Compound; Space group; System; Method; Remark; Result
Ag2HPS4; P1, #1; -; r2SCAN; doubtful; electron effective mass 0.65 mₑ
K2NaInBr4; P2/m; -; PBEsol; -; "theoretical widest gap in the density of states around EF 2.764 eV; theoretical HOMO-LUMO gap 2.764 eV"
wolframite-type ScTaO4; -; substitutional lutetium impurity at the tantalum site (LuTa), 1 in 4; PBEsol; -; "M_tot per cell 2 Bohr magnetons; largest local spin magnetic moment μ_spin 0.281 Bohr magnetons"
(0 0 1) Ti2NiAs surface; P2_1/m, #11; 13.1 Å film; r2SCAN; -; electronic density of states near the Fermi level (within about 0.2 eV) 0.980 states/eV per atom
Cu4Zn3; I4/mmm, #139; -; r2SCAN+rVV10; -; electronic density of states near the Fermi level (within about 0.4 eV) 0.251 states/eV per atom
TaPd5Zn4; P4/mmm; -; r2SCAN+D3(BJ); -; electronic density of states near the Fermi level (within about 0.4 eV) 0.318 states/eV per atom
TaW2B4; Immm, #71; neutral interstitial hydrogen (H_i), 35-atom cell, from the pure elements; r2SCAN+SOC; -; E_f 1.84 eV
AgHg2AlTe4; I-42m, #121; substitutional gallium impurity at the mercury site (GaHg), 1 in 8; r2SCAN; doubtful; substitution energy E_sub 0.07 eV